Computed values

According to MS1, SrAl (space group #63) (remark: doubtful: it relaxed to a cell whose proportions differ from the given one's by over 8%) has a N(E) within ~0.2 eV of E_F of 0.601 states/eV per atom and a Fermi-surface average of v_F of 4.543 10⁵ m/s. At the LDA level, Cu₃Te₂ (space group #164) shows a N(E) within ~0.2 eV of E_F of 0.356 states/eV per atom.